cubic Zn4SeS3 (P-43m), copper dopant on a zinc site, an ordered alloy / DD-RSH-CAM / d_min(Cu–S), q = 0: 2.33 Å / off-center displacement of Cu (charge state 0): 0.03 Å / d_min(Cu–S), q = -1: 2.32 Å / off-center displacement of Cu (charge state -1): 0.08 Å